DFT results

Ge(100)-(2×1), with one OH and one H on each dimer, and every OH on the same side of the row, band of the Ge-O stretch of OH bonded to Ge (2 modes per cell) at the reacting site after the step O-H* + MoO2Cl2 → O-MoO2Cl* + HCl, 1.3 nm² cell by r2SCAN+rVV10 (remark: not checked against measurements; the product may have lower forms) → infrared intensity I_⊥ (per cell, field perpendicular to the surface plane) 31 km/mol
clean Mo(110), band of the C-H stretch of CH bonded to two C and Mo (one mode per cell) at the reacting site before the step C5H5* + H* → CpH (earlier: CpH dissociates at a bond to H), simulation cell of 1.1 nm² by r2SCAN+rVV10 (remark: not checked against measurements) → infrared intensity I_⊥ (per cell, field perpendicular to the surface plane) 0.0 km/mol
OH-terminated monoclinic ZrO2(-111) (4.5 bridging OH nm⁻²), band of the O-H stretch of OH bonded to Hf and two Zr (one mode per cell) at the reacting site before the step O-HfCl3* + H2O → O-HfCl2(OH)* + HCl (earlier: HfCl4 binds at O-H and loses Cl as HCl), simulation cell of 1.3 nm² by DFT (PBEsol) (remark: not checked against measurements) → infrared intensity I_⊥ (per cell, field perpendicular to the surface plane) 10 km/mol
Si(100)-p(2×2) (clean, buckled dimers), band of the antisymmetric C-H stretch of CH3 bonded to N (mixed with the C-H stretch of CH3 bonded to N; the lower in wavenumber of 2 such; 2 modes per cell) at the reacting site after the step HfCp(NMe2)3 → Hf(C5H5)(NMe2)2* + NMe2*, simulation cell of 1.2 nm² by r2SCAN+rVV10 (remark: not checked against measurements; the product may have lower forms) → infrared intensity I_⊥ (per cell, field perpendicular to the surface plane) 3.6 km/mol
amorphous SiO2 with 4.1 OH per nm², band of the symmetric Si-Cl stretch of Cl bonded to Si (one mode per cell) at the reacting site after the step O-H* + SiHCl3 → O-SiHCl2* + HCl, 1.5 nm² cell by rev-vdW-DF2 (remark: not checked against measurements; one small patch, and a learned potential made the glass; the product may have lower forms; less sure, as it couples to atoms that were held) → infrared intensity I_⊥ (per cell, field perpendicular to the surface plane) 0.1 km/mol
clean AlN(10-10) slab, band of the antisymmetric C-H stretch of CH3 bonded to N (mixed with the C-H stretch of CH3 bonded to N; the 3rd highest in wavenumber of 3 such; 2 modes per cell) at the reacting site after the step Hf(NMe2)4 → Hf(NMe2)3* + NMe2*, simulation cell of 0.9 nm² by HSE06-D3(BJ) (remark: not checked against measurements; this method's intensities are noisy here, and weak ones by twofold or more; the product may have lower forms) → infrared intensity I_⊥ (per cell, field perpendicular to the surface plane) 35 km/mol
a-InGaZnO4 with 6.9 surface OH sites per nm², band of the Si-H stretch of SiH2 bonded to N and O (the higher in wavenumber of 2 such; one mode per cell) at the reacting site before the step O-H* + O-SiH2(NHtBu)* → (O)2SiH2* + tBuNH2 (earlier: SiH2(NHtBu)2 binds at O-H and loses NHtBu as tBuNH2), simulation cell of 1.2 nm² by rev-vdW-DF2 (remark: not checked against measurements; one small patch, and a learned potential made the glass) → infrared intensity I_⊥ (per cell, field perpendicular to the surface plane) 30 km/mol
amorphous HfO2 with 6.7 OH per nm², band of the bend of OH bonded to two Hf (mixed with the antisymmetric Hf-O stretch of O bonded to two Hf; the 4th highest in wavenumber of 5 such; one mode per cell) at the reacting site before the step O-HfCl3* + H2O → O-HfCl2(OH)* + HCl (earlier: HfCl4 binds at O-H and loses Cl as HCl), 1.2 nm² cell by DFT (PBEsol) (remark: not checked against measurements; one small patch, and a learned potential made the glass; rough, from few k-points) → in-plane IR intensity per cell (x + y) 95 km/mol
clean Ru(0001), band of the symmetric N-H stretch of NH2 bonded to two Ru (one mode per cell) at the reacting site after the step NH3 → NH2* + H* (NH3 dissociates at a bond to H), simulation cell of 1.0 nm² by r2SCAN+rVV10 (remark: not checked against measurements; the product may have lower forms) → infrared intensity I_⊥ (per cell, field perpendicular to the surface plane) 1.5 km/mol
β-Si3N4(10-10) surface terminated with 4.5 NH2 and 4.5 NH per nm², band of the rock of CH3 bonded to N (the 2nd highest in wavenumber of 3 such; 3 modes per cell) at the reacting site after the step N-H* + Hf(NMe2)4 → N-Hf(NMe2)3* + HNMe2, simulation cell of 1.3 nm² by r2SCAN+rVV10 (remark: not checked against measurements; the product may have lower forms) → infrared intensity I_⊥ (per cell, field perpendicular to the surface plane) 5.6 km/mol
clean W(110), band of the C-H stretch of CH bonded to two C and two W (mixed with the C-H stretch of CH bonded to two C and W; one mode per cell) at the reacting site after the step aniline → NHPh* + H* (aniline dissociates at a bond to H), simulation cell of 1.1 nm² by r2SCAN+rVV10 (remark: not checked against measurements; the product may have lower forms) → infrared intensity I_⊥ (per cell, field perpendicular to the surface plane) 0.0 km/mol
hydroxylated hexagonal La2O3(0001), with 10.0 OH per nm², band of the bend of OH bonded to three La (one mode per cell) at the reacting site after the step O-H* + SiMe3(NMe2) → O-SiMe3* + HNMe2, 1.2 nm² cell by rev-vdW-DF2 (remark: not checked against measurements; one of several forms of this termination; the product may have lower forms) → infrared intensity I_⊥ (per cell, field perpendicular to the surface plane) 3.1 km/mol
clean alpha-Al2O3 (0001), band of the C-H stretch of CH3 bonded to N (the lower in wavenumber of 2 such; 4 modes per cell) at the reacting site after the step SiMe2(NMe2)2 → SiMe2(NMe2)* + NMe2*, simulation cell of 1.4 nm² by DFT (PBEsol) (remark: not checked against measurements; other bonds also changed, which the equation doesn't show; the product may have lower forms; rough, from few k-points) → in-plane IR intensity per cell (x + y) 560 km/mol
clean Rh(111), band of the C-H stretch of CH3 bonded to two Rh (the higher in wavenumber of 2 such; one mode per cell) at the reacting site after the step AlMe3 → AlMe2* + Me*, simulation cell of 1.0 nm² by r2SCAN+rVV10 (remark: not checked against measurements; the product may have lower forms) → infrared intensity I_⊥ (per cell, field perpendicular to the surface plane) 3.7 km/mol
MgO(111) hydroxylated to 13.1 bridging OH per nm², band of the O-H stretch of weakly hydrogen-bonded OH bonded to three Mg (2 modes per cell) at the reacting site after the step O-H* + Hf(NMe2)4 → O-Hf(NMe2)3* + HNMe2, simulation cell of 0.9 nm² by DFT (PBEsol) (remark: not checked against measurements; the product may have lower forms) → infrared intensity I_⊥ (per cell, field perpendicular to the surface plane) 55 km/mol
hydroxylated tetragonal SrTiO3(001), SrO-ended, with 3.3 OH that bridge two Sr and 3.3 lattice OH per nm², band of the Ti-O stretch of OH bonded to two Sr and Ti (mixed with the symmetric Sr-O stretch of OH bonded to two Sr and Ti; skeletal bend at OH bonded to two Sr and Ti; 3 modes per cell), simulation cell of 1.2 nm² by r2SCAN+rVV10 (remark: not checked against measurements; the real surface's full reconstruction is left out; less sure, as it couples to atoms that were held) → infrared intensity I_⊥ (per cell, field perpendicular to the surface plane) 1.1 km/mol